DFT results

| Crystal | Symmetry | Case | Method | Remark | Result |
|---|---|---|---|---|---|
| 4H-silicon carbide | P6_3mc, No. 186 | fluorine–scandium complex (F_C–Sc_Si), 4H polytype, charge -1, spin 1/2, on the hexagonal site of Si and the quasi-cubic site of C, about Cs symmetry, nucleus: C with 4 Si at 1.88 to 1.89 Å, 6.36 Å from the atom with the most spin, mean of 2 alike | PBEsol on HSE06 geometries | - | isotropic ¹³C hyperfine coupling a 16.1 MHz; axial ¹³C hyperfine coupling b (A∥ = a + 2b) 0.85 MHz; net spin on the atom (in its Voronoi cell) 0.012 electrons |
| C | Fd-3m | Al on C's site next to a vacancy of C, charge -2, spin 1/2, about C2h symmetry, nucleus: C with 3 C at 1.51 to 1.53 Å and 1 Al at 2.00 Å, 2.72 Å from the atom with the most spin, mean of 2 alike | r2SCAN on HSE06 geometries | in a test radical the isotropic part was over 25% off the all-electron value | isotropic ¹³C hyperfine coupling a -4.57 MHz; axial ¹³C hyperfine coupling b (A∥ = a + 2b) -0.12 MHz |